Simulation summary

BaRh2Si2 in I4/mmm by the RPA on formation and cohesion (on r2SCAN's orbitals) → formation energy from exact exchange plus RPA correlation (EXX+RPA) -0.82 eV per atom, atomisation energy per atom within the random phase approximation (RPA) 5.22 eV per atom
Sc2Te3 in R-3m by r2SCAN+rVV10 → formation enthalpy -1.38 eV per atom